First-principles data

* monoclinic (P21/c) HfO2, clamped to the polar phase's (011) plane at +3% biaxial strain, in its own lowest orientation: HSE06 on r2SCAN+rVV10 geometries (remark: not checked against measurements) highest filled level relative to the polar Pca21 film's (aligned at the anions) -0.05 eV, lowest empty level relative to the polar Pca21 film's (aligned at the anions) -0.40 eV
* antipolar o-Hf0.5Zr0.5O2 (Pbca) with Ti substituted at 6.25% of the cation sites, in-plane lattice fixed to the polar phase's (001) plane at +3% biaxial strain, most stable orientation of this phase, one Hf15Zr15Ti2O64 special quasirandom structure: HSE06 on r2SCAN+rVV10 geometries (remark: not checked against measurements) highest filled level relative to the polar Pca21 film's (aligned at the anions) -0.01 eV, lowest empty level relative to the polar Pca21 film's (aligned at the anions) -0.28 eV
* P21/c Hf0.5Zr0.5O2 with 3.12% of the cations replaced by Mg, charge-balanced by O vacancies at 1.56% site concentration, in-plane lattice fixed to the polar phase's (111) plane at -1% biaxial strain, most stable orientation of this phase, one Zr16Hf15MgO63 special quasirandom structure: HSE06 on r2SCAN+rVV10 geometries (remark: not checked against measurements; the monoclinic phase is strongly distorted) highest filled level relative to the polar Pca21 film's (aligned at the anions) -0.06 eV, lowest empty level relative to the polar Pca21 film's (aligned at the anions) 0.18 eV
* antipolar orthorhombic (Pbca) ZrO2 with Y on 6.25% of the cation sites and compensating vacancies on 1.56% of the O sites, clamped to the polar phase's (111) plane at -3% biaxial strain, in its own lowest orientation, one quasi-random Zr30Y2O63 cell: HSE06 on r2SCAN+rVV10 geometries (remark: not checked against measurements) highest filled level relative to the polar Pca21 film's (aligned at the anions) -0.09 eV, lowest empty level relative to the polar Pca21 film's (aligned at the anions) -0.16 eV
* vacancy-compensated Al-doped Pca2₁ ZrO2, Al on 6.25% of cation sites and vacancies on 1.56% of O sites, in-plane lattice fixed to the polar phase's (001) plane at 0% biaxial strain, most stable orientation of this phase, one Zr30Al2O63 special quasirandom structure: HSE06 on r2SCAN+rVV10 geometries (remark: not checked against measurements) highest filled level relative to the polar Pca21 film's (aligned at the anions) 0.00 eV, lowest empty level relative to the polar Pca21 film's (aligned at the anions) 0.00 eV
* Ca-substituted Pbca HfO2 (antipolar orthorhombic), Ca/(all cations) = 3.12%, compensating O vacancy site fraction = 1.56%, in-plane lattice fixed to the polar phase's (111) plane at +2% biaxial strain, most stable orientation of this phase, one Hf31CaO63 special quasirandom structure: HSE06 on r2SCAN+rVV10 geometries (remark: not checked against measurements) highest filled level relative to the polar Pca21 film's (aligned at the anions) -0.06 eV, lowest empty level relative to the polar Pca21 film's (aligned at the anions) 0.53 eV
* P21/c ZrO2 with 3.12% of the cations replaced by Ba, charge-balanced by O vacancies at 1.56% site concentration, in-plane lattice fixed to the polar phase's (001) plane at +1% biaxial strain, most stable orientation of this phase, one Zr31BaO63 special quasirandom structure: HSE06 on r2SCAN+rVV10 geometries (remark: not checked against measurements) highest filled level relative to the polar Pca21 film's (aligned at the anions) -0.02 eV, lowest empty level relative to the polar Pca21 film's (aligned at the anions) 0.00 eV
* P21/c HfO2 with 6.25% of the cations replaced by Al, charge-balanced by O vacancies at 1.56% site concentration, in-plane lattice fixed to the polar phase's (001) plane at -1% biaxial strain, most stable orientation of this phase, one Hf30Al2O63 special quasirandom structure: HSE06 on r2SCAN+rVV10 geometries (remark: not checked against measurements) highest filled level relative to the polar Pca21 film's (aligned at the anions) -0.07 eV, lowest empty level relative to the polar Pca21 film's (aligned at the anions) 0.20 eV
* non-polar Pbcn phase of HfO2 with 3.12% of the cations replaced by Mg and 1.56% of the O sites vacant for charge compensation, in-plane lattice fixed to the polar phase's (111) plane at +3% biaxial strain, most stable orientation of this phase, one Hf31MgO63 special quasirandom structure: HSE06 on r2SCAN+rVV10 geometries (remark: not checked against measurements) highest filled level relative to the polar Pca21 film's (aligned at the anions) -0.23 eV, lowest empty level relative to the polar Pca21 film's (aligned at the anions) 0.02 eV
* Sr-substituted Pbca HfO2 (antipolar orthorhombic), Sr/(all cations) = 3.12%, compensating O vacancy site fraction = 1.56%, in-plane lattice fixed to the polar phase's (001) plane at -2% biaxial strain, most stable orientation of this phase, one Hf31SrO63 special quasirandom structure: HSE06 on r2SCAN+rVV10 geometries (remark: not checked against measurements) highest filled level relative to the polar Pca21 film's (aligned at the anions) -0.10 eV, lowest empty level relative to the polar Pca21 film's (aligned at the anions) 0.39 eV
* charge-compensated Y-doped tetragonal Hf0.5Zr0.5O2 (P42/nmc) with Y on 6.25% of cation sites and vacancies on 1.56% of O sites, in-plane lattice fixed to the polar phase's (111) plane at -1% biaxial strain, most stable orientation of this phase, one Hf15Zr15Y2O63 special quasirandom structure: HSE06 on r2SCAN+rVV10 geometries (remark: not checked against measurements) highest filled level relative to the polar Pca21 film's (aligned at the anions) -0.12 eV, lowest empty level relative to the polar Pca21 film's (aligned at the anions) 0.82 eV
* polar orthorhombic (Pca21) ZrO2 with Y on 6.25% of the cation sites and Nb on 6.25% of the cation sites, clamped to the polar phase's (001) plane at 0% biaxial strain, in its own lowest orientation, one quasi-random Zr28Y2Nb2O64 cell: HSE06 on r2SCAN+rVV10 geometries (remark: not checked against measurements) highest filled level relative to the polar Pca21 film's (aligned at the anions) 0.00 eV, lowest empty level relative to the polar Pca21 film's (aligned at the anions) 0.00 eV